DFT results

Within r²SCAN, a dilute solid solution of lead in Fe2MnGe3 (Cmmm, no. 65) is found to have a heat of solution of Pb of 1.06 eV, a heat of solution of Pb at saturation of 1.06 eV and a change of volume by one atom of Pb of 11.1 Å³.